Simulation summary

r2SCAN+rVV10//rev-vdW-DF2 gives a C2H5C5H4 overlayer on Ni–Si-terminated NiSi(111) (simulation cell of 1.16 nm² in the surface plane) (remark: not checked against measurements) a mean formation energy per adsorbate (0.9 per nm², against CH4(g) and H2(g)) of 5.80 eV, a mean formation energy per adsorbate (1.7 per nm², against CH4(g) and H2(g)) of 5.89 eV, a mean formation energy per adsorbate (2.6 per nm², against CH4(g) and H2(g)) of 5.94 eV, a mean formation energy per adsorbate (3.5 per nm², against CH4(g) and H2(g)) of 6.65 eV and a mean formation energy per adsorbate (4.3 per nm², against CH4(g) and H2(g)) of 7.22 eV.